First-principles data

Crystal & Symmetry & Case & Method & Remark & Result \\
\hline
glassy TiSi2O6 & - & reaction Si-O + NH3 → Si-NH2 + H-O of one molecule with one Si-O bond, at one 1.61 Å bond picked for a low product, with the attacked Si bonded to 4 O, and the leaving O to 1 Si and 1 Ti at an angle of 159° to the bond, in the product & r2SCAN+rVV10 & a learned potential made the glass; other bonds change too & distance from the attacked Si to the leaving O 3.39 Å; distance from the attacked Si to the molecule's N 1.74 Å; distance from the molecule's N to the transferred H 2.52 Å; distance from the leaving O to the transferred H 0.98 Å \\
(Sc, W) co-doped monoclinic HfO2 (P21/c) with 12.5% Sc and 6.25% W on the cation sites & - & stress-free, one quasi-random Hf26Sc4W2O64 cell & GGA-PBEsol & not checked against measurements & shortest edge of the pseudocubic cell 5.079 Å; middle edge of the pseudocubic cell 5.161 Å; longest edge of the pseudocubic cell 5.250 Å \\
amorphous In-Zn-O with In:Zn = 1:3 & - & O atom (of a hydroxyl; neighbours Zn at 2.07 Å (which has 4 O), In at 2.22 Å (6 O), In at 2.35 Å (6 O); H at 0.974 Å; 0.97 Å from the defect) at interstitial H (charge +1; as a hydroxyl; nearest metals Zn at 2.4 Å, In at 2.5 Å, Zn at 2.5 Å, In at 2.6 Å and Zn at 3.0 Å) & LAK on r2SCAN geometries & such values missed their lab check; a learned potential made the glass & quadrupole coupling C_Q of ¹⁷O -6.01 MHz; field-gradient asymmetry η 0.36 \\
2H-MoTe2 & P63/mmc, no. 194 & K interstitial (K_i), in the growth that favours it most, with chemical potentials relative to the elements of -1.86 eV for K & r2SCAN+rVV10 with HSE06 band edges & a lower state may be missing; not converged with the cell's size; not checked against measurements & formation energy with Fermi level at valence band top (charge +1) 2.10 eV; formation energy with Fermi level in mid gap 2.70 eV \\
dissociation of adsorbed CN into C and N adatoms on the Al-terminated NiAl(100) surface & - & - & rev-vdW-DF2 & - & C-N distance in the transition state (breaking bond) 2.14 Å; magnitude of the transition state's imaginary frequency (rigid slab) 387 cm-1; net Bader charge on the adsorbate in the transition state -3.67 e; zero-point correction to the forward barrier -0.05 eV \\
Re & P63/mmc, no. 194 & La at a substitutional site (La_Re) & RPBE on r2SCAN geometries & not checked against measurements; may not be converged with the cell's size & solution energy (against bulk La) 3.96 eV \\
amorphous hydrogenated silicon-rich nitride (SiN:H) with 13 atomic percent hydrogen (simulation cell Si52N56H16) & - & reaction Si-H + H2 → Si-H + H2 of one molecule with one Si-H bond, at one 1.5 Å bond picked for a low transition state, with the attacked Si bonded to 1 H, 1 N and 2 Si, and the leaving H to 1 Si & r2SCAN on r2SCAN+rVV10 geometries & the same calculation in r2SCAN+rVV10 missed its lab check on reaction energies; the glass is a bond-switching model; an exchange, so it measures only a rearrangement of the glass; the search may have missed a lower form & reaction energy (from the free gas and the empty glass, with the by-product removed to the gas, negative if favourable) 0.00 eV \\
Rh(001)/P4mm-PbTiO3(001)/Rh(001) junction in short circuit & - & 16 cation planes thick, ending in TiO2 below and PbO above, fcc Rh strained to fit the film, abrupt single-domain model & LDA on r2SCAN+rVV10 geometries & not checked against measurements; carriers spilled into the film in r2SCAN+rVV10, so barriers and fields reflect a pinned band edge, not the interface & difference between the polarities in the two interfaces' mean electron barrier (polarized up minus down) 0.49 eV \\
reaction Rh(CO)* → Rh* + CO* on Si-terminated MnP-type RhSi(011) (axes b < a < c) precovered with 2.5 Cl per nm² & - & 1.58 nm² cell & rev-vdW-DF2 & this method puts whole depositions too far uphill & reaction energy (each species adsorbed separately) 0.73 eV \\
fluorinated wurtzite ZnO(10-10), with 11.9 F per nm² & - & O atom (in C5H7O2; bonded to C, and to Zn of the surface; accepting an H bond from O) of reacted acetylacetone (enol) (split into C5H7O2 (on Zn) and H (on O)), coverage 0.75 per nm² & PBEsol ΔSCF on r2SCAN+rVV10 geometries & its lab check passed, but had no case like this; the surface is metastable, as it has a lower form; other products may be lower & core-level O 1s binding energy (from the vacuum level of the adsorbate-free surface, calibrated to one measured line) 537.94 eV; core-level O 1s binding-energy shift (relative to the substrate's own line) 0.75 eV \\
amorphous oxide with a metal composition of In:Ga:Zn = 2:1:3 & - & O atom (neighbours Ga at 1.92 Å (which has 4 O), In at 2.19 Å (6 O), In at 2.21 Å (5 O), In at 2.43 Å (6 O); 2.69 Å from the defect) at an O vacancy (charge +2; the missing O was bonded to 3 In and 1 Zn; nearest metals In at 2.2 Å, Zn at 2.4 Å, In at 2.4 Å, In at 2.5 Å and Zn at 2.8 Å), 1 eV broadening, energy scale calibrated to ZnO's measured peak & r2SCAN with a full core hole & not checked against measurements; a learned potential made the glass & peak cross-section of the O K-edge absorption (1st of 2 peaks) 1.38 Mb; peak cross-section of the O K-edge absorption (2nd of 2 peaks) 0.72 Mb \\
β-phase Si3N4(0001) with F at 6.0 per nm² and NH at 6.0 per nm² & - & one impact of a neutral 25 eV Ar atom, incident along the normal, on a line that passes 0.15 Å from H 0.7 Å above the top and 0.52 Å from N 0.2 Å below the top, slab at 0 K & r2SCAN meta-GGA & not checked against measurements; the slab is thin for this impact; one trajectory, not a mean & lasting energy change (of the relaxed slab and whatever left it, at rest, over the untouched slab and the free projectile) 2.10 eV \\
wurtzite GaN alloyed with Zn and Zr at 16.7% and 16.7% of the cation sites, respectively & - & (0001) film at +2% biaxial strain, one quasi-random Ga32Zn8Zr8N48 cell, uniform polarization reversal through the layered hexagonal structure & GGA-PBEsol & not checked against measurements & switching barrier 260.6 meV per formula unit; energy of the reversed state relative to the start, with the dopants left in place -3.3 meV per formula unit; spontaneous polarization (half the charge switched along c) 111.5 μC/cm² \\
zircon-type HfSiO4 & - & F–Si complex (F_O–Si_Hf), in its lowest form at each charge & HSE06 hybrid DFT & the supercell may bias an open shell's anisotropy; it may have changed its form; not checked against measurements & transition level above the valence band top at -2% biaxial strain in the (001) plane (+1/0) 5.104 eV \\
N2* on p-cymene-precovered Ru(0001) (0.6 cymene/nm²) & - & 1.59 nm² cell, cymene: p-cymene & RPBE//rev-vdW-DF2 & the same calculation in rev-vdW-DF2 missed its lab check on clean surfaces & adsorption energy (negative if bound) -0.26 eV \\
Ir & Fm-3m, no. 225 & Cu_Ir-N_i pair, 108-site supercell & RPBE on rescaled r2SCAN geometries & not checked against measurements & binding energy (of the most stable configuration found, positive if they attract) 0.179 eV \\